DFT results

Fe3Zn2 (P-1) / r²SCAN (remark: 41% if the elements aren't told apart) / surface area fraction of the dominant form on the equilibrium crystal shape: 11 %